Simulation summary

| formula | theory | remark | standard deviation over samples of the barrier to long-range migration out of the deepest site, charge state +1 [eV] |
|---|---|---|---|
| H interstitial in amorphous In-Ga-Zn-O (In:Ga:Zn = 10:1:1) | HISS | a learned potential made the glass; the activation energy is too high, to judge by measurements | 0.16 |
| interstitial H in amorphous Ga-Zn oxide (Ga:Zn = 1:1) | DD-PBE0 | a learned potential made the glass; the activation energy is too high, to judge by measurements | 0.12 |